Calculated properties

r2SCAN+U run on CsK2Mn3(P2O7)2Cl (space group P2/c) finished: mean Bader basin volume (Cs) = 36.4 Å³, mean Bader basin volume (K) = 19.2 Å³, mean Bader basin volume (Mn) = 11.4 Å³, mean Bader basin volume (P) = 2.9 Å³, mean Bader basin volume (O) = 16.4 Å³, mean Bader basin volume (Cl) = 32.6 Å³
DFT (r2SCAN) run on intermetallic Sc4PdAg2Al (space group R-3m) finished: mean Bader basin volume (Sc) = 11.9 Å³, mean Bader basin volume (Pd) = 28.6 Å³, mean Bader basin volume (Ag) = 26.6 Å³, mean Bader basin volume (Al) = 25.1 Å³
r2SCAN+U run on CaCuPtO4 (space group Imma) finished: mean Bader basin volume (Ca) = 13.4 Å³, mean Bader basin volume (Cu) = 10.4 Å³, mean Bader basin volume (Pt) = 12.9 Å³, mean Bader basin volume (O) = 13.0 Å³
r2SCAN+rVV10 run on C7H6Cl2N2O (space group P21/c) finished: mean Bader basin volume (C) = 9.7 Å³, mean Bader basin volume (H) = 4.8 Å³, mean Bader basin volume (O) = 17.3 Å³, mean Bader basin volume (N) = 13.9 Å³, mean Bader basin volume (Cl) = 29.6 Å³
DFT (r2SCAN) run on samarium platinum germanide (SmPtGe) (space group Pnma) finished: mean Bader basin volume (Sm) = 17.6 Å³, mean Bader basin volume (Pt) = 24.6 Å³, mean Bader basin volume (Ge) = 18.2 Å³
DFT (r2SCAN) run on palladium tin selenide (PdSnSe2) (space group Pmn21) finished: mean Bader basin volume (Pd) = 18.3 Å³, mean Bader basin volume (Sn) = 20.2 Å³, mean Bader basin volume (Se) = 24.9 Å³
r2SCAN+rVV10 run on copper rhodium telluride (CuRhTe4) (space group P2/m) finished: mean Bader basin volume (Cu) = 14.3 Å³, mean Bader basin volume (Rh) = 17.6 Å³, mean Bader basin volume (Te) = 29.3 Å³
r2SCAN+rVV10 run on Ba2ScGeS5 (space group Cmc21) finished: mean Bader basin volume (Ba) = 25.9 Å³, mean Bader basin volume (Sc) = 10.9 Å³, mean Bader basin volume (Ge) = 15.1 Å³, mean Bader basin volume (S) = 30.0 Å³